Task: estimate the r²SCAN+rVV10 result for K₂RaCl₄ (Cmcm).
Answer: average K Bader charge 0.85 e, average Ra Bader charge 1.65 e and average Cl Bader charge -0.84 e

Q: What does r²SCAN give for ZrMnGe (P4/nmm)?
A: The average Zr Bader charge is 1.38 e, the average Mn Bader charge is 0.28 e and the average Ge Bader charge is -1.65 e.

Task: estimate the r²SCAN+rVV10 result for Al₂Te₅ (Cmc2₁).
Answer: average Al Bader charge 1.96 e and average Te Bader charge -0.79 e

Q: What does r²SCAN+rVV10 give for FrAuPuSe3 (Cmcm)?
A: The average Fr Bader charge is 0.81 e, the average Au Bader charge is -0.14 e, the average Pu Bader charge is 1.79 e and the average Se Bader charge is -0.82 e.

Q: What does r²SCAN give for Ag₂BiPuSe₄ (P2/m)?
A: The average Ag Bader charge is 0.41 e, the average Bi Bader charge is 1.13 e, the average Pu Bader charge is 1.72 e and the average Se Bader charge is -0.92 e.

Task: estimate the r²SCAN result for La₃NiPt₈ (Cm).
Answer: average La Bader charge 1.61 e, average Ni Bader charge 0.16 e and average Pt Bader charge -0.62 e

Q: What does r²SCAN+rVV10 give for RbAgTe (P6₃/mmc)?
A: The average Rb Bader charge is 0.77 e, the average Ag Bader charge is 0.00 e and the average Te Bader charge is -0.78 e.

Task: estimate the r²SCAN result for ZrAlB₄ (P6/mmm).
Answer: average Zr Bader charge 1.50 e, average Al Bader charge 2.36 e and average B Bader charge -0.97 e